Crystal  Space group  System  Functional  Result  expt.
Ta2CTe2  -  isolated sheet  PBE+SOC  density of states within about 0.2 eV of the Fermi level 0.210 states/eV per atom  -
CdCuO2  P4/mmm  on the lattice of CaCuO2  DFT (r2SCAN)  density of states within about 0.2 eV of the Fermi level 0.174 states/eV per atom; mean Fermi velocity 6.639 10⁵ m/s  -
PbTe  Pm-3m  -  r2SCAN+rVV10  density of states within about 0.2 eV of the Fermi level 0.537 states/eV per atom; mean Fermi velocity 5.975 10⁵ m/s; energy relative to the rocksalt structure 253.9 meV/atom  -
HfMoN2  Pnnm  -0.5% uniaxial strain along [010]  DFT-PBEsol  density of states within about 0.2 eV of the Fermi level 0.434 states/eV per atom; energy relative to the unstrained cell 0.606 meV/atom; uniaxial stress, positive in tension -3.153 GPa  -
2H-niobium disulfide  -  at 8 GPa  DFT-PBE  density of states within about 0.2 eV of the Fermi level 0.830 states/eV per atom  -
BC8 tin  -  +2% uniaxial strain along [001]  TPSS  density of states within about 0.2 eV of the Fermi level 0.293 states/eV per atom  -
fluorite-type lutetium dihydride  -  -  DFT (r2SCAN)  density of states within about 0.2 eV of the Fermi level 0.182 states/eV per atom; mean Fermi velocity 7.661 10⁵ m/s; shear modulus (Hill average) 73.63 GPa; Young's modulus (Hill average) 177.3 GPa; elastic constant C11 175.3 GPa; elastic constant C12 62.24 GPa  -
bcc Fe  Im-3m  -  WC  density of states within about 0.2 eV of the Fermi level 0.947 states/eV per atom; mean Fermi velocity 4.221 10⁵ m/s; spin polarisation near the Fermi level 43.33 %; largest spin moment on one atom 2.115 μB  ordered moment = 2.2 μB (bcc, for Fe, 0 K, neutron diffraction)